Calculated properties

Calculations on Al1 Ga1 O4 Zn1 (R3m) (+3.38% shear strain between [11-20] and [1-100]) with DFT (PBEsol) yield a mean NN distance of 1.917 Å, a smallest first-neighbour distance of gallium of 1.804 Å and a maximum distance from Ga to its first-shell neighbors of 2.051 Å.

Calculations on Co1 Ni3 Si8 (Cmmm) (+2% uniaxial strain along [001], other dimensions held) with DFT (PBE) yield a mean NN distance of 2.334 Å, a smallest first-neighbour distance of silicon of 2.316 Å and a maximum distance from Si to its first-shell neighbors of 2.747 Å.

With DFT (PBEsol), we obtain for a sheet of HfPtSSe3 (+1% biaxial strain in its plane) a mean NN distance of 2.502 Å, a z_max − z_min of the atomic positions of 3.245 Å, a smallest first-neighbour distance of sulfur of 2.481 Å and a maximum distance from S to its first-shell neighbors of 2.483 Å.

Calculations on Al1 N6 Sc5 (C2/m) (+1.6% biaxial strain in the (001) plane, other dimensions held) with DFT (PBE) yield a mean NN distance of 2.214 Å, a smallest first-neighbour distance of scandium of 2.219 Å and a maximum distance from Sc to its first-shell neighbors of 2.302 Å.

With rVV10, we obtain for Mo3 Se2 Te6 W1 (Imm2) (+2.25% shear strain between [001] and [100]) a mean NN distance of 2.696 Å, a smallest first-neighbour distance of tungsten of 2.751 Å and a maximum distance from W to its first-shell neighbors of 2.766 Å.

Calculations on monoclinic ZrO2 (+1.2% shear strain between [010] and [001]) with DFT (PBE) yield a mean NN distance of 2.095 Å, a smallest first-neighbour distance of zirconium of 2.058 Å and a maximum distance from Zr to its first-shell neighbors of 2.317 Å.

Calculations on ordered Mo0.25W0.75 (Fm-3m) (+2% biaxial strain in the (001) plane, other dimensions held) with DFT (PBEsol) yield a mean NN distance of 2.761 Å, a smallest first-neighbour distance of molybdenum of 2.761 Å and a maximum distance from Mo to its first-shell neighbors of 2.761 Å.

Calculations on Mo3 Re1 S7 Se1 (P3m1) (+2% biaxial strain in the (0001) plane, other dimensions held) with PBE+D3(BJ) yield a mean NN distance of 2.419 Å, a smallest first-neighbour distance of rhenium of 2.390 Å and a maximum distance from Re to its first-shell neighbors of 2.390 Å.